1. a single Co adatom on TiN(111), with a full layer of NH in the places of the next N: r2SCAN+rVV10 (remark: this method missed its lab check on barriers; a lower route may have been missed; the adatom is metastable, as it's lower once it enters or rearranges the surface; it may sink or react before it hops; it has partly or wholly broken a bond of the surface; an idealized termination) adatom migration barrier for hopping in the most favorable direction 0.962 eV
2. monoclinic HfO2 (P21/c), Os on Hf's site, charge +1, spin 3/2, about C1 symmetry, nucleus: Os with 6 O at 1.89 to 2.05 Å, part of the defect and with the most spin: DD-PBE0 on HSE06 geometries (remark: transition-metal guests' couplings missed their lab check; the orbital term is left out, and may be large; the isotropic part lacks core polarization) ¹⁸⁹Os anisotropic hyperfine parameter b (A∥ = a + 2b) 5.60 MHz
3. amorphous Ga₂O₃, Ga atom (with a share of the trapped electrons; neighbours O at 1.81, 1.85, 1.87 and 1.94 Å; nearest metal Ga at 2.77 Å; 3.61 Å from the defect) at an O vacancy (charge 0; the missing O was bonded to 3 Ga; nearest metals Ga at 2.1 Å, Ga at 2.1 Å, Ga at 2.3 Å, Ga at 3.0 Å and Ga at 3.2 Å): r2SCAN (remark: not checked against measurements; a learned potential made the glass; with the core hole its sign may differ) Ga 1s binding energy shift in the initial-state approximation, relative to the Ga mean in the pristine film -0.57 eV, initial-state Ga 1s core-level binding energy shift relative to the same atom in the defect-free structure 0.11 eV
4. reaction Ti(CH3)2Cp2* → Ti(CH3)Cp2* + CH3* on Si-terminated C54-TiSi2(111) precovered with 2.8 (Cp) per nm², supercell area of 1.82 nm²: harmonic transition-state theory on optB88-vdW//rev-vdW-DF2 (remark: the same calculation in rev-vdW-DF2 missed its lab check on clean surfaces' barriers; any barrier to entering the layer is left out; no saddle, and the path may rise further; may be too fast, as any rise to the separated fragments isn't counted) log₁₀ of the reaction probability per gas-surface collision at 300 °C, without blocking by the layer 0.0